Computed values

We ran r²SCAN on YMnGe (space group Pnma) and found that its bulk modulus is 82 GPa.

When Li2ZnGeS4 (space group Pmn21) is calculated with HSE06, the calculated least direct gap is 3.44 eV, the calculated band gap with spin-orbit coupling is 3.43 eV, the density is 2.91 g/cm³ and the energy above competing phases is 9 meV/atom. Experimentally, Li2ZnGeS4 (α, orthorhombic) has a band gap of 4.07 eV and a density of 2.922 g/cm³ (X-ray density). Experimentally, Li2ZnGeS4 (β, monoclinic, Pc) has a band gap of 3.49 eV.

When Br6 Mg2 Ru1 (space group P-31m) is calculated with r²SCAN, the bulk modulus is 15 GPa.

When Ca2Mg2Ta2O9 (space group P-3c1) is calculated with HSE06, the formation energy is -3.0 eV/atom.